Computed values

[HSE06] monoclinic zirconia [P2₁/c, #14], nitrogen interstitial, charge 0, spin 1/2, about C1 symmetry, nucleus: Zr with 7 O at 2.10 to 2.32 Å and 1 N at 2.20 Å, 2.2 Å from the atom with the most spin (remark: this charge is never the stable one; the isotropic part lacks core polarization): axial ⁹¹Zr hyperfine coupling b (A∥ = a + 2b) = -0.85 MHz